Computed values

The (11-20) surface of CaAlAsO [P63mc] (3.9 Å film) was studied in SevenNet-l3i5 (machine-learned potential), where its surface energy per unit area equals 0.62 J m⁻².
Within r²SCAN, the (11-20) surface of ScZrP2 [R-3m] (7.4 Å film) is found to have a surface energy per unit area of 1.66 J m⁻².
Within PBEsol, a (010) slab of monoclinic SrZn2Sn2 intermetallic [No. 11] (6.8 Å thick film) is found to have a surface energy per unit area of 0.72 J m⁻².
A (010) slab of orthorhombic V11Cr intermetallic [No. 65] (12.5 Å thick film) was studied in HSEsol (remark: doubtful: it includes the strain energy of another functional's geometry), where its surface energy per unit area equals 2.86 J m⁻².
A (100) slab of tetragonal La2PSb2Sc2 [No. 139] (12.0 Å thick film) was studied in r²SCAN, where its surface energy per unit area equals 0.79 J m⁻².
A (11-20) slab of rhombohedral Ag3Cu intermetallic [No. 166] (7.0 Å thick film) was studied in MS-B86bl (remark: doubtful: it includes the strain energy of another functional's geometry), where its surface energy per unit area equals 0.98 J m⁻².
Within optB86b-vdW, the (100) surface of RuRh2Pt [I4/mmm] (3.8 Å film) (remark: doubtful: it includes the strain energy of another functional's geometry) is found to have a surface energy per unit area of 2.87 J m⁻².
A (10-10) slab of hexagonal zirconium nickel germanide ZrNi3Ge2 [No. 194] (3.4 Å thick film) was studied in HSE06 (remark: doubtful: it includes the strain energy of another functional's geometry), where its surface energy per unit area equals 1.83 J m⁻².
The (11-20) surface of YH2Cl [P6/mmm] (15.2 Å film) was studied in r²SCAN, where its surface energy per unit area equals 0.57 J m⁻².
A (110) slab of cubic ZrTiMoPd intermetallic [No. 216] (6.8 Å thick film) was studied in SevenNet-0 (machine-learned potential), where its surface energy per unit area equals 1.76 J m⁻².
A (101) slab of tetragonal strontium gallium oxide Sr3Ga2O6 [No. 139] (3.8 Å thick film) was studied in r²SCAN, where its surface energy per unit area equals 0.93 J m⁻².
A (110) slab of Heusler AlCo2Ti (4.1 Å thick film) was studied in LDA (remark: doubtful: it includes the strain energy of another functional's geometry), where its surface energy per unit area equals 2.44 J m⁻².
Within r²SCAN, a (100) slab of monoclinic RuCo2Ni3Al6 intermetallic [No. 10] (12.1 Å thick film) (remark: doubtful) is found to have a surface energy per unit area of 2.14 J m⁻².
A (010) slab of monoclinic PtSeTe [No. 11] (5.9 Å thick film) was studied in r²SCAN (remark: doubtful: it includes the strain energy of another functional's geometry), where its surface energy per unit area equals 0.81 J m⁻².
Within PBEsol, the (010) surface of BaHOCl [Pnma] (9.5 Å film) is found to have a surface energy per unit area of 0.26 J m⁻².
The (100) surface of YTiGe [I4/mmm] (8.0 Å film) was studied in r²SCAN+rVV10 (remark: doubtful: it includes the strain energy of another functional's geometry), where its surface energy per unit area equals 1.84 J m⁻².
A (110) slab of orthorhombic In3P2Sb [No. 36] (8.4 Å thick film) was studied in HSE06, where its surface energy per unit area equals 0.46 J m⁻².
A (110) slab of triclinic Ag3Br2Cl2 [No. 2] (9.2 Å thick film) was studied in vdW-DF2, where its surface energy per unit area equals 0.30 J m⁻².
A (311) slab of cubic Au3Cu intermetallic [No. 221] (4.8 Å thick film) was studied in SevenNet-0 (machine-learned potential), where its surface energy per unit area equals 0.86 J m⁻².
A (010) slab of orthorhombic YPtAl intermetallic [No. 62] (4.4 Å thick film) was studied in MACE-MPA-0 (machine-learned potential), where its surface energy per unit area equals 1.29 J m⁻².
Within r²SCAN, the (010) surface of Sc4N2Se3 [C2/m] (3.7 Å film) is found to have a surface energy per unit area of 0.79 J m⁻².
A (110) slab of tetragonal Fe5CoNi4 intermetallic [No. 123] (7.0 Å thick film) was studied in r²SCAN+rVV10 (remark: doubtful: it includes the strain energy of another functional's geometry), where its surface energy per unit area equals 2.87 J m⁻².
A (10-10) slab of hexagonal CeAgPb intermetallic [No. 186] (8.4 Å thick film) was studied in PBEsol, where its surface energy per unit area equals 1.18 J m⁻².
The (100) surface of LaRuNiGa2 [P4/nmm] (4.3 Å film) was studied in HSE06 (remark: doubtful: it includes the strain energy of another functional's geometry), where its surface energy per unit area equals 1.11 J m⁻².
Within PET-MAD-S 1.6 (machine-learned potential), a (110) slab of orthorhombic Pt4Pd5Zn intermetallic [No. 47] (9.0 Å thick film) is found to have a surface energy per unit area of 1.58 J m⁻².
Within r²SCAN+SOC, the (110) surface of IrPdCuGa [F-43m] (10.6 Å film) (remark: doubtful: it includes the strain energy of another functional's geometry) is found to have a surface energy per unit area of 1.75 J m⁻².
Within MACE-MPA-0 (machine-learned potential), a (11-20) slab of rhombohedral VPd2Au intermetallic [No. 160] (5.5 Å thick film) is found to have a surface energy per unit area of 1.39 J m⁻².
Within HSE06, the (11-20) surface of RbAlSbH [R3m] (4.4 Å film) is found to have a surface energy per unit area of 0.34 J m⁻².
A (100) slab of tetragonal lanthanum copper phosphide LaCu2P2 [No. 129] (4.2 Å thick film) was studied in PBEsol, where its surface energy per unit area equals 0.99 J m⁻².
Within HSE06, a (010) slab of orthorhombic titanium monosilicide [No. 63] (14.0 Å thick film) (remark: doubtful: it includes the strain energy of another functional's geometry) is found to have a surface energy per unit area of 2.11 J m⁻².
The (110) surface of Ti2CrCo [Fm-3m] (8.4 Å film) was studied in vdW-DF-C09 (remark: doubtful: it includes the strain energy of another functional's geometry), where its surface energy per unit area equals 2.87 J m⁻².
A (100) slab of tetragonal FLaPRh [No. 129] (7.8 Å thick film) was studied in r²SCAN+SOC (remark: doubtful: it includes the strain energy of another functional's geometry), where its surface energy per unit area equals 1.11 J m⁻².